Calculated properties

We ran r²SCAN on W3TiSe8 (P-6m2) and found that its density of states within about 0.4 eV of the Fermi level is 0.159 states/eV per atom.
We ran r²SCAN on cubic Pt7Co (#225) (biaxially strained by -2% in the (001) plane) (remark: doubtful) and found that its net moment is 0.54 μB per atom.